Relaxed structures from a DFT study of atomic Al adsorbed on Al/Rh-terminated RhAl(110) precovered with 5.9 P per nm²

They can include metastable forms and reference structures, such as a clean host or a free molecule. Learned potentials proposed many of the starting structures, and made any amorphous part.

A slab (Al32P6Rh32), relaxed in rev-vdW-DF2 with the first 32 atoms held:
70
Lattice="10.3569 0 0 -3.4523 9.7646 0 0 0 22.5" pbc="T T F"
Rh 0.863 1.221 6
Al 3.452 1.221 6
Rh 6.042 1.221 6
Al 8.631 1.221 6
Al 0 3.662 6
Rh 2.589 3.662 6
Al 5.178 3.662 6
Rh 7.768 3.662 6
Rh -0.863 6.103 6
Al 1.726 6.103 6
Rh 4.315 6.103 6
Al 6.905 6.103 6
Al -1.726 8.544 6
Rh 0.863 8.544 6
Al 3.452 8.544 6
Rh 6.042 8.544 6
Al 0 0 8.114
Rh 2.589 0 8.114
Al 5.178 0 8.114
Rh 7.768 0 8.114
Rh -0.863 2.441 8.114
Al 1.726 2.441 8.114
Rh 4.315 2.441 8.114
Al 6.905 2.441 8.114
Al -1.726 4.882 8.114
Rh 0.863 4.882 8.114
Al 3.452 4.882 8.114
Rh 6.042 4.882 8.114
Rh -2.589 7.324 8.114
Al 0 7.324 8.114
Rh 2.589 7.324 8.114
Al 5.179 7.324 8.114
Rh 0.878 1.229 10.222
Rh 6.049 1.196 10.187
Al 8.654 1.219 10.228
Rh 2.545 3.66 10.222
Rh 7.727 3.695 10.183
Rh -0.889 6.105 10.199
Al 1.705 6.088 10.238
Rh 4.305 6.106 10.211
Al 6.88 6.095 10.249
Al -1.692 8.548 10.237
Rh 0.905 8.537 10.208
Rh 6.071 8.541 10.232
Al 3.493 8.553 10.245
Al 3.454 1.24 10.252
Al -0.024 3.666 10.268
Al 5.125 3.679 10.254
Al 6.855 2.446 12.13
Rh 9.453 2.373 12.317
Rh 4.288 2.508 12.345
Rh 0.747 4.947 12.32
Rh -2.495 7.33 12.339
Rh 2.685 7.371 12.322
Rh -0.896 9.728 12.339
Al 0.011 0.012 12.413
Al 5.128 0.065 12.398
Al 3.268 4.824 12.372
Al 8.488 4.769 12.392
Rh 5.896 4.915 12.406
Al 0.194 7.432 12.351
Al 5.357 7.411 12.368
Rh 7.776 0.007 12.464
Al 1.675 2.446 12.483
P -0.888 6.252 14.126
P 7.972 1.887 14.176
P 5.897 3.159 14.162
P 4.23 6.238 14.152
P -1.456 8.43 14.237
P 3.621 8.404 14.276

A slab (Al32P6Rh32), relaxed in rev-vdW-DF2 with the first 32 atoms held:
70
Lattice="10.3569 0 0 -3.4523 9.7646 0 0 0 22.5" pbc="T T F"
Rh 0.863 1.221 6
Al 3.452 1.221 6
Rh 6.042 1.221 6
Al 8.631 1.221 6
Al 0 3.662 6
Rh 2.589 3.662 6
Al 5.178 3.662 6
Rh 7.768 3.662 6
Rh -0.863 6.103 6
Al 1.726 6.103 6
Rh 4.315 6.103 6
Al 6.905 6.103 6
Al -1.726 8.544 6
Rh 0.863 8.544 6
Al 3.452 8.544 6
Rh 6.042 8.544 6
Al 0 0 8.114
Rh 2.589 0 8.114
Al 5.178 0 8.114
Rh 7.768 0 8.114
Rh -0.863 2.441 8.114
Al 1.726 2.441 8.114
Rh 4.315 2.441 8.114
Al 6.905 2.441 8.114
Al -1.726 4.882 8.114
Rh 0.863 4.882 8.114
Al 3.452 4.882 8.114
Rh 6.042 4.882 8.114
Rh -2.589 7.324 8.114
Al 0 7.324 8.114
Rh 2.589 7.324 8.114
Al 5.179 7.324 8.114
Rh 4.305 6.088 10.149
Rh 6.053 8.56 10.15
Rh 0.863 1.221 10.199
Rh 6.034 1.238 10.224
Rh 7.776 3.646 10.223
Rh 2.59 3.663 10.2
Rh -0.845 6.102 10.224
Al 6.931 6.084 10.245
Rh 0.845 8.546 10.223
Al 3.426 8.563 10.245
Al 3.453 1.221 10.252
Al 8.618 1.217 10.267
Al 0 3.663 10.252
Al 5.191 3.665 10.267
Al 1.725 6.116 10.267
Al -1.725 8.531 10.267
Al 5.178 7.323 12.091
Al 1.724 2.438 12.327
Al 3.485 4.929 12.333
Rh 6.1 4.916 12.344
Rh 7.754 7.256 12.346
Rh 2.602 7.39 12.344
Rh 4.256 9.729 12.346
Al 6.872 9.718 12.334
Rh 2.609 0.003 12.35
Al 5.163 0.01 12.446
Rh 4.317 2.42 12.354
Rh -0.867 2.46 12.35
Al -1.712 4.872 12.446
Rh 0.842 4.876 12.354
Al 6.903 2.441 12.479
Al 0.001 7.322 12.479
P 6.17 6.621 14.125
P 4.185 8.024 14.124
P 2.023 0.838 14.497
P 0.115 2.187 14.497
P 3.318 2.674 14.494
P 1.414 4.02 14.494

A slab (Al32P6Rh32), relaxed in rev-vdW-DF2 with the first 32 atoms held:
70
Lattice="10.3569 0 0 -3.4523 9.7646 0 0 0 22.5" pbc="T T F"
Rh 0.863 1.221 6
Al 3.452 1.221 6
Rh 6.042 1.221 6
Al 8.631 1.221 6
Al 0 3.662 6
Rh 2.589 3.662 6
Al 5.178 3.662 6
Rh 7.768 3.662 6
Rh -0.863 6.103 6
Al 1.726 6.103 6
Rh 4.315 6.103 6
Al 6.905 6.103 6
Al -1.726 8.544 6
Rh 0.863 8.544 6
Al 3.452 8.544 6
Rh 6.042 8.544 6
Al 0 0 8.114
Rh 2.589 0 8.114
Al 5.178 0 8.114
Rh 7.768 0 8.114
Rh -0.863 2.441 8.114
Al 1.726 2.441 8.114
Rh 4.315 2.441 8.114
Al 6.905 2.441 8.114
Al -1.726 4.882 8.114
Rh 0.863 4.882 8.114
Al 3.452 4.882 8.114
Rh 6.042 4.882 8.114
Rh -2.589 7.324 8.114
Al 0 7.324 8.114
Rh 2.589 7.324 8.114
Al 5.179 7.324 8.114
Rh 0.873 1.212 10.208
Al 3.464 1.227 10.25
Rh 6.011 1.218 10.182
Al 8.648 1.204 10.249
Rh 2.566 3.695 10.213
Al 5.142 3.672 10.24
Rh 7.774 3.658 10.174
Rh -0.869 6.106 10.226
Rh 4.328 6.098 10.196
Al 3.478 8.548 10.242
Rh 6.066 8.517 10.238
Rh 0.845 8.565 10.21
Al -0.027 3.679 10.267
Al 1.722 6.123 10.257
Al 6.882 6.09 10.253
Al -1.713 8.537 10.267
Al 6.884 2.43 12.136
Al 1.707 2.46 12.162
Rh 2.668 7.351 12.243
Rh 5.902 4.829 12.335
Al 8.457 4.812 12.348
Rh 7.845 0.058 12.351
Rh 4.283 2.434 12.446
Rh 0.745 4.899 12.429
Al 3.351 4.917 12.422
Rh -2.568 7.342 12.385
Al 0.18 7.407 12.365
Al -3.447 9.763 12.39
Al 1.818 9.761 12.426
Rh 2.62 0.004 12.48
Rh 9.494 2.437 12.455
Al 5.202 7.337 12.489
P 7.866 1.693 14.186
P 2.74 1.803 14.228
P 0.748 3.178 14.211
P 5.929 3.181 14.177
P -0.901 6.171 14.157
P -1.466 8.338 14.282

A slab (Al32P6Rh32), relaxed in rev-vdW-DF2 with the first 32 atoms held:
70
Lattice="10.3569 0 0 -3.4523 9.7646 0 0 0 22.5" pbc="T T F"
Rh 0.863 1.221 6
Al 3.452 1.221 6
Rh 6.042 1.221 6
Al 8.631 1.221 6
Al 0 3.662 6
Rh 2.589 3.662 6
Al 5.178 3.662 6
Rh 7.768 3.662 6
Rh -0.863 6.103 6
Al 1.726 6.103 6
Rh 4.315 6.103 6
Al 6.905 6.103 6
Al -1.726 8.544 6
Rh 0.863 8.544 6
Al 3.452 8.544 6
Rh 6.042 8.544 6
Al 0 0 8.114
Rh 2.589 0 8.114
Al 5.178 0 8.114
Rh 7.768 0 8.114
Rh -0.863 2.441 8.114
Al 1.726 2.441 8.114
Rh 4.315 2.441 8.114
Al 6.905 2.441 8.114
Al -1.726 4.882 8.114
Rh 0.863 4.882 8.114
Al 3.452 4.882 8.114
Rh 6.042 4.882 8.114
Rh -2.589 7.324 8.114
Al 0 7.324 8.114
Rh 2.589 7.324 8.114
Al 5.179 7.324 8.114
Rh 0.853 1.206 10.174
Al 3.474 1.208 10.248
Rh 6.036 1.237 10.244
Al -0.019 3.678 10.248
Rh 2.592 3.666 10.156
Rh 7.751 3.662 10.244
Rh -0.846 6.103 10.244
Rh 4.312 6.099 10.156
Al 6.924 6.087 10.248
Rh 0.869 8.528 10.244
Al 3.43 8.557 10.248
Rh 6.052 8.559 10.174
Al 8.623 1.226 10.276
Al 5.196 3.65 10.268
Al 1.709 6.115 10.268
Al -1.719 8.539 10.276
Al 1.733 2.451 12.133
Al 5.172 7.314 12.133
Al 3.452 4.882 12.162
Rh 2.649 0.061 12.345
Rh -0.826 2.518 12.345
Rh 7.73 7.246 12.345
Rh 4.255 9.704 12.345
Al 0 0 12.4
Al 5.178 0 12.463
Rh 4.356 2.449 12.482
Al 6.972 2.394 12.496
Rh 6.047 4.842 12.481
Al -1.726 4.882 12.463
Rh 0.857 4.923 12.482
Rh 2.549 7.315 12.481
Al -0.067 7.371 12.496
P 2.684 1.668 14.196
P 0.678 3.086 14.196
P 6.227 6.679 14.196
P 4.221 8.097 14.196
P 4.489 4.149 14.253
P 2.416 5.615 14.253

A slab (Al33P6Rh32), relaxed in rev-vdW-DF2 with the first 32 atoms held:
71
Lattice="10.3569 0 0 -3.4523 9.7646 0 0 0 22.5" pbc="T T F"
Rh 0.863 1.221 6
Al 3.452 1.221 6
Rh 6.042 1.221 6
Al 8.631 1.221 6
Al 0 3.662 6
Rh 2.589 3.662 6
Al 5.178 3.662 6
Rh 7.768 3.662 6
Rh -0.863 6.103 6
Al 1.726 6.103 6
Rh 4.315 6.103 6
Al 6.905 6.103 6
Al -1.726 8.544 6
Rh 0.863 8.544 6
Al 3.452 8.544 6
Rh 6.042 8.544 6
Al 0 0 8.114
Rh 2.589 0 8.114
Al 5.178 0 8.114
Rh 7.768 0 8.114
Rh -0.863 2.441 8.114
Al 1.726 2.441 8.114
Rh 4.315 2.441 8.114
Al 6.905 2.441 8.114
Al -1.726 4.882 8.114
Rh 0.863 4.882 8.114
Al 3.452 4.882 8.114
Rh 6.042 4.882 8.114
Rh -2.589 7.324 8.114
Al 0 7.324 8.114
Rh 2.589 7.324 8.114
Al 5.179 7.324 8.114
Rh 0.85 1.211 10.189
Al 3.471 1.223 10.242
Rh 6.036 1.241 10.236
Rh 2.595 3.675 10.182
Rh -0.84 6.095 10.177
Al 1.726 6.112 10.213
Rh 4.315 6.093 10.181
Al 6.917 6.086 10.248
Al -1.708 8.525 10.226
Rh 0.873 8.556 10.209
Al 3.441 8.554 10.243
Rh 6.04 8.553 10.195
Al 8.637 1.232 10.29
Rh 7.781 3.637 10.253
Al -0.013 3.653 10.257
Al 5.182 3.661 10.293
Al 1.72 2.405 12.191
Rh 0.835 4.902 12.302
Rh -2.502 7.223 12.28
Rh 2.63 7.318 12.305
Al 5.156 7.274 12.284
Al -3.396 9.679 12.342
Rh -0.825 9.694 12.29
Rh 4.309 9.701 12.32
Rh 4.25 2.409 12.37
Al -1.696 4.86 12.429
Al 3.47 4.899 12.399
Rh 6.125 4.917 12.367
Al 0.03 7.31 12.436
Al 5.15 0.051 12.527
Al 6.867 2.442 12.476
Rh -0.844 2.458 12.523
P 0.81 3.593 14.222
P 6.519 6.622 14.194
P 2.967 8.715 14.26
P 2.803 2.41 14.389
P 1.863 0.378 14.504
Al 5.314 8.692 14.538
P 9.994 1.013 14.551

A slab (Al33P6Rh32), relaxed in rev-vdW-DF2 with the first 32 atoms held:
71
Lattice="10.3569 0 0 -3.4523 9.7646 0 0 0 22.5" pbc="T T F"
Rh 0.863 1.221 6
Al 3.452 1.221 6
Rh 6.042 1.221 6
Al 8.631 1.221 6
Al 0 3.662 6
Rh 2.589 3.662 6
Al 5.178 3.662 6
Rh 7.768 3.662 6
Rh -0.863 6.103 6
Al 1.726 6.103 6
Rh 4.315 6.103 6
Al 6.905 6.103 6
Al -1.726 8.544 6
Rh 0.863 8.544 6
Al 3.452 8.544 6
Rh 6.042 8.544 6
Al 0 0 8.114
Rh 2.589 0 8.114
Al 5.178 0 8.114
Rh 7.768 0 8.114
Rh -0.863 2.441 8.114
Al 1.726 2.441 8.114
Rh 4.315 2.441 8.114
Al 6.905 2.441 8.114
Al -1.726 4.882 8.114
Rh 0.863 4.882 8.114
Al 3.452 4.882 8.114
Rh 6.042 4.882 8.114
Rh -2.589 7.324 8.114
Al 0 7.324 8.114
Rh 2.589 7.324 8.114
Al 5.179 7.324 8.114
Rh 0.87 1.22 10.184
Al 3.461 1.221 10.245
Rh 6.037 1.232 10.238
Al 8.62 1.22 10.25
Rh 7.779 3.643 10.229
Rh 2.593 3.675 10.191
Rh -0.837 6.095 10.224
Rh 4.308 6.094 10.164
Al 6.931 6.086 10.244
Rh 0.849 8.545 10.223
Al 3.419 8.54 10.226
Rh 6.033 8.563 10.159
Al 0.001 3.667 10.255
Al 5.189 3.664 10.274
Al 1.723 6.114 10.284
Al -1.721 8.521 10.254
Al 5.198 7.332 12.14
Al 1.733 2.433 12.259
Rh 9.49 2.399 12.346
Al 3.496 4.929 12.34
Rh 6.112 4.928 12.35
Rh 7.77 7.244 12.335
Al -3.422 9.698 12.285
Rh -0.842 9.741 12.346
Al 5.157 0.005 12.426
Rh 4.28 2.412 12.365
Rh 0.834 4.838 12.404
Al -1.705 4.852 12.435
Rh 2.619 7.396 12.351
Rh 4.28 9.751 12.365
Al 6.871 2.478 12.461
Al 0.013 7.304 12.468
P 6.257 6.578 14.162
P 4.172 7.923 14.229
P 2.017 0.608 14.547
P 0.036 1.862 14.521
P 3.136 2.543 14.451
P 1.21 3.845 14.504
Al 8.267 0.652 14.6

A slab (Al33P6Rh32), relaxed in rev-vdW-DF2 with the first 32 atoms held:
71
Lattice="10.3569 0 0 -3.4523 9.7646 0 0 0 22.5" pbc="T T F"
Rh 0.863 1.221 6
Al 3.452 1.221 6
Rh 6.042 1.221 6
Al 8.631 1.221 6
Al 0 3.662 6
Rh 2.589 3.662 6
Al 5.178 3.662 6
Rh 7.768 3.662 6
Rh -0.863 6.103 6
Al 1.726 6.103 6
Rh 4.315 6.103 6
Al 6.905 6.103 6
Al -1.726 8.544 6
Rh 0.863 8.544 6
Al 3.452 8.544 6
Rh 6.042 8.544 6
Al 0 0 8.114
Rh 2.589 0 8.114
Al 5.178 0 8.114
Rh 7.768 0 8.114
Rh -0.863 2.441 8.114
Al 1.726 2.441 8.114
Rh 4.315 2.441 8.114
Al 6.905 2.441 8.114
Al -1.726 4.882 8.114
Rh 0.863 4.882 8.114
Al 3.452 4.882 8.114
Rh 6.042 4.882 8.114
Rh -2.589 7.324 8.114
Al 0 7.324 8.114
Rh 2.589 7.324 8.114
Al 5.179 7.324 8.114
Rh 0.852 1.213 10.191
Al 3.455 1.213 10.245
Rh 6.036 1.234 10.222
Rh 7.784 3.64 10.224
Rh 2.591 3.656 10.184
Rh -0.841 6.098 10.229
Al 1.723 6.114 10.249
Rh 4.295 6.105 10.159
Al 6.93 6.084 10.244
Rh 0.85 8.545 10.238
Al 3.444 8.577 10.225
Rh 6.048 8.554 10.164
Al 8.62 1.22 10.285
Al -0.004 3.659 10.255
Al 5.203 3.665 10.254
Al -1.725 8.534 10.274
Al 5.177 7.304 12.14
Al 1.735 2.438 12.261
Rh 4.344 2.43 12.345
Rh 0.902 4.901 12.348
Al 3.526 4.876 12.283
Rh 6.117 4.907 12.335
Rh 7.747 7.242 12.35
Al 6.874 9.709 12.339
Rh 2.604 0.043 12.364
Al 5.166 0.018 12.425
Rh -0.831 2.485 12.405
Al -1.691 4.874 12.435
Rh 2.59 7.36 12.366
Rh 4.255 9.713 12.35
Al 6.926 2.436 12.469
Al -0.046 7.343 12.458
P 6.239 6.556 14.162
P 4.278 8.073 14.23
P 2.096 1.071 14.453
P 0.225 2.45 14.51
P 3.545 2.774 14.545
P 1.7 4.218 14.521
Al 2.144 6.625 14.595

A slab (Al32P6Rh32), relaxed in rev-vdW-DF2 with the first 32 atoms held:
70
Lattice="10.3569 0 0 -3.4523 9.7646 0 0 0 22.5" pbc="T T F"
Rh 0.863 1.221 6
Al 3.452 1.221 6
Rh 6.042 1.221 6
Al 8.631 1.221 6
Al 0 3.662 6
Rh 2.589 3.662 6
Al 5.178 3.662 6
Rh 7.768 3.662 6
Rh -0.863 6.103 6
Al 1.726 6.103 6
Rh 4.315 6.103 6
Al 6.905 6.103 6
Al -1.726 8.544 6
Rh 0.863 8.544 6
Al 3.452 8.544 6
Rh 6.042 8.544 6
Al 0 0 8.114
Rh 2.589 0 8.114
Al 5.178 0 8.114
Rh 7.768 0 8.114
Rh -0.863 2.441 8.114
Al 1.726 2.441 8.114
Rh 4.315 2.441 8.114
Al 6.905 2.441 8.114
Al -1.726 4.882 8.114
Rh 0.863 4.882 8.114
Al 3.452 4.882 8.114
Rh 6.042 4.882 8.114
Rh -2.589 7.324 8.114
Al 0 7.324 8.114
Rh 2.589 7.324 8.114
Al 5.179 7.324 8.114
Rh 0.853 1.204 10.177
Al 3.466 1.213 10.244
Rh 6.038 1.236 10.227
Rh 7.779 3.642 10.23
Al -0.011 3.671 10.244
Rh 2.609 3.688 10.181
Rh -0.846 6.104 10.227
Rh 4.308 6.091 10.161
Al 6.932 6.084 10.249
Rh 0.841 8.547 10.231
Al 3.426 8.562 10.249
Rh 6.054 8.561 10.163
Al 8.613 1.213 10.278
Al 5.192 3.661 10.273
Al 1.721 6.115 10.273
Al -1.726 8.524 10.279
Al 1.723 2.435 12.101
Al 5.184 7.328 12.107
Rh 6.098 4.907 12.348
Rh 2.597 7.382 12.349
Rh 4.288 2.39 12.367
Rh 9.462 2.413 12.387
Rh 0.827 4.838 12.367
Al -1.716 4.857 12.438
Al 3.485 4.926 12.388
Rh 7.759 7.245 12.36
Rh -0.876 9.724 12.388
Rh 4.247 9.729 12.361
Al 6.87 9.712 12.377
Al 1.702 9.764 12.438
Al 6.879 2.443 12.478
Al 0.012 7.298 12.479
P 6.133 6.579 14.148
P 4.161 7.973 14.148
P 2.816 1.957 14.239
P 0.911 3.306 14.241
P 1.531 0.126 14.585
P -0.389 1.484 14.585
